Within r2SCAN+rVV10, a neutral O atom on N's site in clean (2×2)-reconstructed GaN(000-1) with gallium adatoms (1.05 nm² cell) (remark: includes a rearrangement of the surface; the polar slab has an unscreened field; the reference has a trapped carrier, so it depends on that one's depth) is found to have a mean length of the O atom's bonds to the host (in the top atomic layer (a site that bears an adatom)) of 1.92 Å and an average bond distance ⟨r⟩ to the surrounding host atoms for O in the third atomic plane of 1.94 angstrom.